At the RPBE//rev-vdW-DF2 level, CH4(ads) → CH3(ads) + H(ads) on Mo(321) at a C precoverage of 5.4 nm⁻² (surface cell area 1.11 nm²) (remark: the layer has a lower arrangement that the search missed; the surface itself rearranges; counts from the reactant's rearranged layer; it binds differently on the clean surface) shows an energy of the transition state less that on the clean surface, both relative to the gas of -0.41 eV.
At the r²SCAN+rVV10 level, a C atom (bonded to H and 2 C, and to 2 Ir of the surface; C-C 1.47 to 1.51 Å, C-surface Ir 2.21 to 2.54 Å) of intact adsorbed CoCp2 on pristine Ir(111) (adsorbed at an areal density of 0.98/nm²) (remark: partly dissociated, with a bond stretched by over 18%) shows a bond length C-H of 1.12 Å and a height above the adsorbate-free surface's top heavy atom of 2.0 Å.